Calculated properties

At the r²SCAN with half a core hole level, an O atom (neighbours Zn at 1.85 Å (which has 3 O), Ga at 1.90 Å (5 O), Ga at 1.95 Å (4 O); 3.53 Å from the defect) at an O vacancy (charge 0; the missing O was bonded to 1 In, 1 Ga and 1 Zn; nearest metals Ga at 1.5 Å, In at 1.9 Å, Zn at 3.0 Å, Zn at 3.4 Å and Zn at 3.7 Å) in amorphous InGaZnO4 of low density (5.24 g/cm³) (1 eV broadening, energy scale calibrated to ZnO's measured peak) (remark: not checked against measurements; a learned potential made the glass) shows a peak cross-section of the O K-edge absorption (1st of 4 peaks) of 1.13 Mb, a peak cross-section of the O K-edge absorption (2nd of 4 peaks) of 0.95 Mb, a peak cross-section of the O K-edge absorption (3rd of 4 peaks) of 0.54 Mb and a peak cross-section of the O K-edge absorption (4th of 4 peaks) of 0.45 Mb.